Simulation summary

La4S2TeSeH4 [C2/m], +1.6% biaxial strain in the (001) plane by PBEsol -> cell volume per atom 19 Å³/atom